Computed values

RPBE on rescaled r2SCAN geometries gives an added chlorine atom in amorphous TiSi (in one cell, at the highest saddle of the easiest endless path, with nearby atoms Ti 2.22, Ti 2.43, Si 2.53, Ti 2.75 Å away, without zero-point energy) (remark: not checked against measurements; a saddle's energy may be too low, if the glass itself settled; an unconverged hop may be higher; for H in metallic glasses such barriers are mostly above the measured ones; a learned potential made the glass) an activation energy of permeation (per atom, from Cl2 gas) of 2.09 eV.

HSE06 (partly with r2SCAN force constants) + T-matrix and Boltzmann transport predicts that an Asᵢ center in zinc-blende boron phosphide [F-43m] (q = +1, without phonon-carrier scattering) (remark: the same calculation in r2SCAN missed its lab check on dopants that give free carriers; rough, as it's largely extrapolated to long waves; from a small supercell, whose images affect the defect strongly) has a lattice thermal conductivity at 300 K (1e21 defects/cm³) of 39.2 W/(m K).

LAK on r2SCAN geometries gives 3C-SiC (F-43m) at a substitutional Tl doping level of 7.6×10²⁰/cm³ (1.56% of C sites) (without spin-orbit coupling, periodic arrangement of neutral dopant atoms, undoped bulk r2SCAN cell dimensions) (remark: not checked against measurements) a computed mean energy of the majority-spin Tl p level in the gap (above the valence band edge) of 1.53 eV, a computed bottom of the majority-spin Tl p level in the gap (above the valence band edge) of 1.18 eV, a computed top of the majority-spin Tl p level in the gap (above the valence band edge) of 1.82 eV, a filling of the majority-spin Tl p level in the gap of 100 % and a share on Tl of the majority-spin Tl p level in the gap of 31 %.

RPBE//r2SCAN+rVV10 gives the reaction ZrCl* + F* + SiCl4(g) → ZrCl2* + SiFCl3(g) at a top Zr atom (originally bonded to 6 F; already out on the surface, 6.4 Å from its lattice site) on fluorinated monoclinic ZrO₂(-111) surface at a F coverage of 18.0 nm⁻² (reconstructed surface, 1.33 nm² cell) (remark: not checked against measurements; the surface has many rebuilt forms, and lower ones may exist; the surface is metastable, as it has a lower form) a reaction energy of the ligand's uptake of -0.13 eV.

r²SCAN gives an O atom (bonded to 3 In and 1 Ga; 3.40 Å from the defect) at an O vacancy (charge 0; the missing O was bonded to 2 In and 1 Ga; nearest metals In at 1.9 Å, In at 2.1 Å, Ga at 2.1 Å, In at 3.4 Å and In at 3.5 Å) in amorphous In-Ga oxide (In:Ga = 3:1) (remark: not checked against measurements; a learned potential made the glass; it may ionize in a larger cell; with the core hole its sign may differ) an initial-state O 1s binding-energy shift (relative to its element's mean in the defect-free film) of 0.33 eV and an initial-state O 1s binding-energy shift (relative to the same atom without the defect) of -0.18 eV.

HSE06-D3(BJ)//r2SCAN+rVV10 with a CCSD(T) cluster correction predicts that the etch step (*CH2)SiF3 + HF(g) + NH3(g) → *CH3 + NH3(g) + SiF4(g) (HF breaking the last Si-C back bond, with NH3 as the proton's relay) on α-cristobalite SiO2(101) with 4.9 single silanols per nm² (1.63 nm² cell) (remark: not checked against measurements) has a reaction energy (from the separated reactants to the separated products) of -1.05 eV, a reaction energy (from the separated reactants to the adsorbed products, before desorption) of -1.69 eV and a desorption energy of both gaseous products of 0.64 eV.

r2SCAN+rVV10 gives GaN(10-10) with one OH on each top Ga and one H on each top N, after adsorption of 4.1 HCl per nm² (periodic surface cell, 0.99 nm² in area) (remark: a rebuilt layer, which a real surface needn't reach) a mean Bader charge before the modification (surface O bonded to 1 H of the added atoms) of -1.26 e and a mean Bader charge after the modification (surface O bonded to 1 H of the added atoms) of -1.24 e.

optB88-vdW//rev-vdW-DF2 gives the reaction Ru(EtCp)(dmpd)* + O* → Ru(CH3C(CH2)CHC(CH2)CH2)(EtCp)* + OH* on Ru(10-15) precovered with 5.9 O per nm² (1.69 nm² cell, dmpd: 2,4-dimethylpentadienyl) (remark: the same calculation in rev-vdW-DF2 missed its lab check on clean surfaces' barriers; the barrier may be far too high, as the path may not begin at the reactant's lowest pose; the layer rearranges into a higher form than its reference, and a lower one may exist; the search may have missed a lower arrangement of the layer; the clean surface's cell may differ in width) an energy of the transition state less that on the clean surface, both relative to the gas of 2.07 eV.

rev-vdW-DF2 gives SiHI2 adsorbed on Ru/Si-terminated CsCl-type RuSi(110) precovered with 12.3 O per nm² (0.97 nm² cell) (remark: this method missed its lab check on clean surfaces; the surface itself rearranges; the layer rearranges into a lower form than its reference; the search may have missed a lower arrangement of the layer; may include a further rebuilding of the surface) a formation energy (against HI(g), SiH4(g) and H2(g)) of -1.78 eV and a change in adsorption energy from the clean surface (positive if weaker) of 1.72 eV.

rev-vdW-DF2 predicts that F* + SiH₄* → HF* + SiH₃* on Si-terminated Mo₅Si₃(110) (remark: not checked against measurements) has a reaction energy (each species adsorbed separately) of 0.76 eV.

rev-vdW-DF2 gives (benzene)(1,3-cyclohexadiene)ruthenium adsorbed on bare Mo(110) (molecular adsorption, coverage 0.89 nm⁻²) (remark: the same calculation in r2SCAN+rVV10 missed its lab check; partly dissociated, with a bond stretched by over 18%) an adsorption energy (negative if bound) of -4.13 eV.

harmonic transition-state theory on RPBE//rev-vdW-DF2 predicts that the dissociation of adsorbed MoI₄ into adsorbed MoI₃ and I on the Cl-covered, Si-terminated Mo₃Si(110) surface (7.4 Cl nm⁻²) (slab area 1.35 × 10⁻¹⁴ cm² per cell) (remark: the layer rearranges into a higher form than its reference, and a lower one may exist; any barrier to entering the layer is left out; may be too fast, as any rise to the separated fragments isn't counted) has a log10 of the reaction probability per collision from the gas (300 °C, if the layer doesn't block it) of -14.4.